{"formula": "orthorhombic O4SbTa", "sg": "Pnna", "xc": "r2SCAN+rVV10", "total magnetic moment per atom [Bohr magnetons per atom]": 0.00}
{"formula": "InSbS2", "sg": "R-3m", "xc": "r2SCAN+rVV10", "energy width of the hyperbolic regime [eV]": 1.05, "chroma C*": 7, "lightness L*": 72, "colour coordinate a*": -4, "colour coordinate b*": 6, "lowest of the three principal plasma energies [eV]": 1.16}
{"formula": "triclinic Hf3O8Sn", "sg": "P-1", "xc": "HSE06, on the structure from r2SCAN", "electronic contribution to the relative permittivity at the HSE06 level": 4.23}
{"formula": "orthorhombic Bi2O5Ti", "sg": "Cmc21", "case": "bands: hse06, direction: fastest, kelvin: 600, field: 100, length: 50", "xc": "ensemble Monte Carlo (on r2SCAN's valleys corrected by HSE06)", "peak electron drift velocity at 600 K [10⁷ cm/s]": 0.798, "field E at which electron vd reaches 90% of v_max at 600 K [kV/cm]": 490, "(v_peak − vd(2E_peak))/v_peak for electrons at 600 K [%]": 19, "electron drift velocity at 100 kV/cm and 600 K [10⁷ cm/s]": 0.21, "average electron energy at 100 kV/cm and 600 K [eV]": 0.101, "transient electron drift velocity averaged over the initial 50 nm at 100 kV/cm and 600 K [10⁷ cm/s]": 0.21}
{"formula": "SrRhF6", "sg": "P-1", "xc": "DFT (r2SCAN)", "remark": "the magnetic order is undecided", "largest site-resolved magnetic moment [Bohr magnetons]": 0.58, "magnetization [T]": 0.11}
{"formula": "orthorhombic Ag2Se2SnTe", "sg": "Cmc21", "xc": "HSE06 with independent particles, at long wavelengths", "zero-frequency IPA birefringence from the HSE06 band structure": 0.056, "long-wavelength refractive index (HSE06-IPA)": 2.84}
{"formula": "orthorhombic B2Ni5O10V", "sg": "Pmc21", "xc": "r2SCAN+U", "bulk modulus B0 [GPa]": 190}
{"formula": "orthorhombic Ir5Mn3", "sg": "Cmmm", "xc": "DFT (r2SCAN)", "largest site-resolved magnetic moment [Bohr magnetons]": 3.51, "magnetization [T]": 0.22, "unsigned degree of spin polarisation at EF [%]": 49, "FM stabilisation energy against the most favourable competing order [meV per magnetic atom]": -200}
{"formula": "trigonal BrCa6I2N3", "sg": "P-3m1", "xc": "DFT (r2SCAN)", "bulk modulus B0 [GPa]": 57}
{"formula": "orthorhombic O2Sr", "sg": "Pnma", "xc": "r2SCAN+rVV10", "calculated energy gap [eV]": 3.02}
{"formula": "tetragonal Br4Cl2SeTl2", "sg": "I4/mmm", "xc": "HSEsol, of the electrons alone, at long wavelengths", "optical birefringence": 0.109, "refractive index (RI)": 2.261}
{"formula": "hexagonal IrSb", "sg": "P63/mmc", "xc": "r2SCAN, intrinsic part, bands filled at 300 K", "r²SCAN intrinsic SHC for a spin current polarized along its flow direction [ħ/e S/cm]": 549, "σSH (r2SCAN) [ħ/e S/cm]": 408}
{"formula": "tetragonal As4BeCdGe2", "sg": "I-4", "xc": "hybrid DFT (HSE06)", "E_f [eV per atom]": -0.15}
{"formula": "Zr4SiC2", "sg": "Cmcm", "xc": "DFT (r2SCAN)", "E_f [eV per atom]": -0.89}
{"formula": "orthorhombic MgS3Zn2", "sg": "Cmc21", "xc": "hybrid DFT (HSE06)", "calculated minimum direct band gap [eV]": 3.84}
{"formula": "stannite-type Cu2SiTe4Zn", "xc": "r2SCAN with the gap of HSE06, with independent particles", "largest principal value of the long-wavelength refractive index n∞": 3.23, "oscillator energy in the single-oscillator model of refractive index dispersion [eV]": 3.3}